AuAgCu (I4mm) / HISS+SOC / cell volume per atom: 16 Å³/atom
Fe3SnAl2 (P4/mmm) / PBEsol / density of electronic states g(E) within roughly 0.2 eV on either side of the Fermi level: 0.924 states/eV per atom / spin polarisation near the Fermi level: -54.88 % / VRH shear modulus G: 103.2 GPa / E_Hill: 261.0 GPa / elastic constant C11: 287.4 GPa / elastic constant C12: 126.0 GPa